DFT results

formula	space group	case	theory	remark	result
monoclinic ZrO2	P21/c	complex formed by a H interstitial defect and N substituting for O, charge +2, on the O site with 3 Zr at 2.05 to 2.16 Å, atom: O with 1 N at 1.48 Å and 3 Zr at 2.23 to 2.28 Å, 1.5 Å from the defect	PBEsol ΔSCF on r2SCAN geometries	such values missed their lab check	core-level O 1s binding-energy shift (relative to the same site in the perfect crystal) 2.78 eV; core-level O 1s binding-energy shift (relative to the mean over O's sites in the perfect crystal) 2.56 eV
O vacancy with added 2 H near the interface of Al2O3 on Si(001)	-	0.2 Å into the amorphous Al2O3 from interface 1, the upper (001) face of Si against Al2O3	TASK	one site in one model; shallow levels aren't counted	stable charge across the gap of Si 0.00 e
α-cristobalite SiO2(101) with 4.9 single silanols per nm²	-	band of the antisymmetric Hf-Cl stretch of Cl bonded to Hf (the higher in wavenumber of 2 such; one mode per cell) at the reacting site after the step Hf-O-H* + HfCl4 → Hf-O-HfCl3* + HCl (earlier: HfCl4 binds at O-H and loses Cl as HCl, then H2O replaces the grafted group's Cl with OH, releasing HCl (three times)), 1.6 nm² cell	r2SCAN+rVV10	such values missed their lab check in r2SCAN+rVV10; the product may have lower forms; less sure, as it couples to atoms that were held	harmonic wavenumber 386 cm-1
MoH(EtCp) adsorbed on Mo(110)	-	-	RPBE//rev-vdW-DF2	the same calculation in rev-vdW-DF2 missed its lab check	formation energy (against Mo(s), CH4(g) and H2(g)) 7.58 eV
wurtzite-structure AlN containing 16.7 at.% calcium and 16.7 at.% germanium relative to total cations	-	σ = 0, single SQS configuration, Al32Ca8Ge8N48	r2SCAN+rVV10	not checked against measurements	lattice constant a 3.214 Å; lattice constant c 5.138 Å
amorphous In-Ga-Zn oxide (In:Ga:Zn = 1:3:2)	-	O atom (bonded to 2 In and 2 Ga at 1.83 to 2.30 Å), defect-free, quenched sample 5	r2SCAN	such values missed their lab check; a learned potential made the glass	quadrupole coupling C_Q of ¹⁷O 1.50 MHz; field-gradient asymmetry η 0.80
low-density a-InGaZnO4 (ρ = 5.53 g/cm³)	-	Ga atom (bonded to 4 O; 3.58 Å from the defect) at an O vacancy holding one H (charge -1; as H on metal; the missing O was bonded to 1 In, 1 Ga and 2 Zn; nearest metals Ga at 1.9 Å, Zn at 2.0 Å, In at 2.2 Å, Zn at 2.7 Å and Ga at 3.5 Å)	HSE06 on r2SCAN geometries	such values missed their lab check; a learned potential made the glass; it may ionize in a larger cell; metals trap two of the electrons, and in HSE06 such forms are almost never as stable as charge +1	quadrupole coupling C_Q of ⁷¹Ga 16.8 MHz
zinc-blende ZnSe	-	F interstitial defect, atoms exchanged with reservoirs of the pure elements	HSE06	a lower state may be missing; not checked against measurements	formation energy with Fermi level in mid gap -1.71 eV; most stable charge with Fermi level in mid gap -1 e; formation energy with Fermi level at valence band top (charge +1) -1.27 eV; formation energy with Fermi level at valence band top (charge -1) -0.50 eV
otherwise H-covered Si(001)-2×1	-	band of the scissor of GeH2 bonded to two Si (one mode per cell) at the reacting site before the step Cl* + H* → HCl(g) (with both atoms from the first of two neighbouring top atoms that aren't dimerised (SiH-Cl and GeH-H); each site atom also has an outer H), 2.4 nm² cell	r2SCAN+rVV10	-	harmonic wavenumber 844 cm-1; harmonic wavenumber with D in place of H 601 cm-1
H2O2 adsorbate on the clean (111) surface of iridium	-	molecular adsorption, coverage 0.98 nm⁻²	rev-vdW-DF2	at best metastable, as a reacted form is lower in r2SCAN+rVV10	shortest bond from adsorbate O to surface Ir 2.24 Å
Sn replacing Ga, plus added H, near the interface of an amorphous HfO2 layer on amorphous InGa3Zn2O8	-	1.4 Å from interface 1 on the amorphous InGa3Zn2O8 side	HSE06	one site in one model; includes a wider rearrangement of the stack; the passivant doesn't stay bonded at the defect; not checked against measurements	passivation reaction energy (negative if exothermic) exchanging atoms with H2 molecules (Fermi level at mid-gap of amorphous InGa3Zn2O8) -2.53 eV
CF2* → CF* + F* on W(110)	-	-	RPBE//rev-vdW-DF2	not checked against measurements	reaction energy (each species adsorbed separately) -2.46 eV
La doping on the Hf site in an amorphous HfO2 capacitor stack with Pt(111) electrodes on both sides	-	z = 2.6 Å from the electrode's outer plane, interface 1, 6 O coordination, 9.9×10¹³ cm⁻²	r2SCAN	one site in one model; includes another atom's leaving its site	number of Bader electrons that the electrode gains from the defect -0.57; length of the La atom's shortest bond, to O 2.29 Å; Bader charge of the La atom 2.10 e
EI fragmentation MoOCl(NH2) + e⁻ → [NH2]⁺ + MoOCl + 2e⁻ (gas phase)	-	-	ωB97M-V//ωB97X-D3(BJ)	not checked against measurements; a ground state's spin is unsure	thermochemical threshold energy at 0 K 14.83 eV
amorphous HfO2 with 6.7 OH per nm²	-	reaction Zr(NMe2)4 → ZrC8H24N4(H)* (in which the surface's O-H bond parts, with what it took from the surface in brackets; Zr(NMe2)4 = tetrakis(dimethylamido)zirconium), 1.19 nm² cell	r2SCAN+rVV10	this method missed its lab check on barriers; from a constrained structure, not a true saddle; one patch of a glass that a learned potential made	transition-state energy (relative to the separated reactants) -2.43 eV
abstraction reaction AlF3 + SiH3 → AlF2 + SiH3F in the gas phase	-	-	r2SCAN-D4//ωB97X-D3(BJ)	-	reaction enthalpy at 298 K 21.0 kJ/mol
gaseous GaF2Br	-	name: bromodifluorogallium	ωB97M-V//ωB97X-D3(BJ)	-	change in the cation's energy on relaxing from the neutral's geometry -0.52 eV; change in the anion's energy on relaxing from the neutral's geometry -1.26 eV
non-crystalline In–Ga–Zn oxide with [In]:[Ga]:[Zn] = 4:2:3	-	In atom (bonded to 5 O; 3.60 Å from the defect) at an O vacancy holding one H (charge -1; as H on metal; the missing O was bonded to 1 In, 1 Ga and 1 Zn; nearest metals Ga at 1.4 Å, In at 1.8 Å, Zn at 2.2 Å, In at 3.2 Å and Zn at 3.3 Å)	r2SCAN	not checked against measurements; a learned potential made the glass; it may ionize in a larger cell; metals trap two of the electrons, and in HSE06 such forms are almost never as stable as charge +1; without the cell's charged background, about 0.2 eV higher per unit of positive charge; with the core hole its sign may differ	initial-state In 1s binding-energy shift (relative to its element's mean in the defect-free film) -0.22 eV; initial-state In 1s binding-energy shift (relative to the same atom without the defect) -0.04 eV
gaseous (SiF3)2O	-	name: hexafluorodisiloxane	r2SCAN-D4//ωB97X-D3(BJ)	-	adiabatic ionization energy 12.89 eV
otherwise H-covered 4H-SiC(0001) with bilayer steps	-	reaction SiCl4(g) → SiCl3* + Cl* (dissociative adsorption; SiCl3 goes to the C atom and Cl to the Si atom) at an atom of a step's edge and the lower terrace's nearest (bare C and bare Si), 2.62 nm² cell	transition-state theory on r2SCAN+rVV10	this method missed its lab check on barriers	log10 of the rate of crossing the barrier in s⁻¹ (from the gas at 1 Torr, per free site, 1100 °C) 1.7; log10 of the rate of crossing the barrier in s⁻¹ (from the gas at 1 Torr, per free site, 1350 °C) 1.7; log10 of the rate of crossing the barrier in s⁻¹ (from the gas at 1 Torr, per free site, 1600 °C) 1.8
CH2CHCHCH2* → CH2CHCHCH* + H* on Ru(0001)	-	-	optB88-vdW//rev-vdW-DF2	not checked against measurements	reaction energy (each species adsorbed separately) -0.27 eV
(H2)_i in a-In2O3	-	mean for sites next to voids, Fermi energy at the conduction band edge, with respect to gaseous H2	r2SCAN	a learned potential made the glass; not checked against measurements	formation energy (charge 0, where H2 stays whole) 0.16 eV
wurtzite-structure GaN containing 33.3 at.% calcium and 16.7 at.% tantalum relative to total cations	-	σ = 0, single SQS configuration, Ga24Ca16Ta8N48	r2SCAN+rVV10	-	volume per cation site 27.59 Å³; c/a ratio 1.533; mean internal parameter u 0.3900
wurtzite CoO(0001) with 5.7 bridging OH per nm² (a model of cobalt's native oxide)	-	tricarbonyl(trimethylenemethane)ruthenium adsorbed on a full inhibitor layer of acetylacetone (enol) (bound by Hacac + OH* → C5H7O2* + H2O; 2.8 per nm²), less one molecule per cell,, 1.40 nm² cell, gas at 10 Pa	transition-state theory on rev-vdW-DF2//r2SCAN+rVV10	not checked against measurements; this method nearly closes the oxide's gap; with estimated vibrations	log10 of the equilibrium fractional coverage by the intact molecule, ignoring reactions (250 °C) -9.8